* gaseous VCp2: ωB97M(2)//PBE0-D3(BJ) energy of the BS doublet above the quartet 70.8 kJ mol⁻¹
* gaseous CoO: ωB97M(2)//PBE0-D3(BJ) energy of the broken-symmetry doublet relative to the quartet 96.7 kJ/mol